First-principles data

- (110)-oriented tin surface (Pa-3), 6.4 Å film: DFT-HSE06 (remark: doubtful: the cells may differ in a second way, such as a distortion that only some of them made, so their differences needn't come from the stated change) work function 4.25 eV [experimental value: Sn (phase not stated): work function 4.4 eV (value at 0 K)]
- MgHgZnTe3 (Cm), point defect Cd_Hg, 1 in 6: DFT-HSE06 (remark: doubtful: it includes the strain energy of another functional's geometry) substitution energy -0.64 eV
- plutonium tribromide (Cmcm): rVV10 largest spin moment on one atom 4.813 μB
- Co7Cu (Imm2): MACE-MPA-0 (machine-learned potential) formation energy 0.05 eV per atom
- LiScPdSn (F-43m): HISS+SOC computed band gap 0.56 eV
- In4Ga3BP8 (P2): WC computed widest gap near the Fermi level 0.719 eV, computed gap between filled and empty levels 0.719 eV
- Ti2CF2 (P-3m1), neutral F interstitial, 35-atom cell, from the pure elements: HSE06+D3(BJ) (remark: doubtful: it includes the strain energy of another functional's geometry) formation energy -2.36 eV
- Pt5Cu7 (P3m1), point defect Ga_Pt (site 2 of 5), 6.67% Ga: r²SCAN+SOC density of states within about 0.4 eV of the Fermi level 0.456 states/eV per atom